Computed values

reaction Ta(CH3O)5(g) + 2 SiH2I2(g) → TaSi2(s) + 5 CO(g) + 15/2 H2(g) + 4 HI(g) by RPBE//rev-vdW-DF2 (remark: this method missed its lab check, putting depositions too far uphill) => reaction energy without zero-point or thermal corrections 11.44 eV, free energy of reaction, ΔG_r, at 200 °C and a partial pressure of 1 bar for each gas 1.20 eV, free energy of reaction, ΔG_r, at 300 °C and a partial pressure of 1 bar for each gas -0.51 eV, free energy of reaction, ΔG_r, at 400 °C and a partial pressure of 1 bar for each gas -2.23 eV
the reaction CH3C(O)CHCHCHCH* + O* → CH2C(O)CHCHCHCH* + OH* on Ir(211) by r2SCAN+rVV10//rev-vdW-DF2 (remark: not checked against measurements) => reaction energy with each species adsorbed separately -0.51 eV
gallium aluminum nitride (GaAl7N8) (Cm, #8), tungsten at the gallium position (W_Ga), chemically ordered alloy by r2SCAN (remark: the spin is unsure) => local magnetic moment on the W atom in charge state +1, within its PAW sphere 1.56 μ_B, local magnetic moment on the W atom in charge state -2, within its PAW sphere 2.89 μ_B
In-Ga-O in the amorphous phase (In:Ga at. ratio 3:1), In atom (neighbours O at 2.12, 2.28, 2.28, 2.33 and 2.42 Å; nearest metal Ga at 2.97 Å; 2.02 Å from the defect) with the most spin in its sphere at an O vacancy (charge +1; the missing O was bonded to 4 In; nearest metals In at 2.0 Å, In at 2.2 Å, In at 2.3 Å, In at 3.0 Å and Ga at 3.2 Å) by LAK on r2SCAN geometries (remark: a learned potential made the glass; it may ionize in a larger cell; this form is never the stable one in HSE06) => s-orbital spin population in the atom's PAW sphere 0.188 electrons, p component of the local spin magnetization in the PAW sphere 0.074 electrons, d contribution to the atomic spin moment inside the PAW sphere -0.004 electrons
Sr-substituted wurtzite ZnO (25% cation-site substitution), zero stress, one Zn36Sr12O48 special quasirandom structure (SQS) by LDA (remark: not checked against measurements) => low-frequency dielectric constant for E ⊥ c, clamped cell 9.88, static dielectric constant along c at fixed strain 11.22
amorphous Si3N4 with 4.3 NH2 and 4.3 NH per nm², bis(tert-butylimido)bis(dimethylamido)molybdenum adsorbed on a full inhibitor layer of acetic acid (bound by AcOH + NH2* → C2H3O2* + NH3; 4.3 per nm²), 1.16 nm² cell by r2SCAN+rVV10 (remark: not checked against measurements; crowded by its periodic images; one patch of a glass that a learned potential made; the slab has a lower form) => energy change on adsorption of the intact molecule (negative if bound) -0.95 eV
second transition state in the aqueous oxidation of the Si-Si bond of SiH(OH)-SiH2 in the ring SiH(OH)(SiH2)4 (a cluster model of amorphous silicon) by HO2⁻, 3 further explicit waters, etchant at 1 mol/L, multistep oxidation; at this point: Si-O forms, Si-Si breaks, O-O breaks and H transfer by ωB97M-V/SMD//B3LYP-D4 => Si-Si Wiberg bond order (bond to the leaving group) 0.64, partial charge on the central Si from IAO population analysis 0.96 e, IAO atomic charge on the departing Si atom 0.07 e
vacuum-separated ZrO2 (112) slab containing 8 cation planes and constructed from the tetragonal structure (space group P42/nmc), reference cell for hkl: 3.6 × 3.6 × 5.2 Å, O → NH substitutions per face: 3 per 37 Å² by r2SCAN+rVV10 (remark: not checked against measurements) => cation interlayer relaxation Δd_1,2 vs. bulk (counted from the surface inward, top and bottom averaged) -14.4 %, cation interlayer relaxation Δd_2,3 vs. bulk (counted from the surface inward, top and bottom averaged) 4.7 %, cation interlayer relaxation Δd_3,4 vs. bulk (counted from the surface inward, top and bottom averaged) 0.7 %, cation interlayer relaxation Δd_4,5 vs. bulk (counted from the surface inward, top and bottom averaged) -0.8 %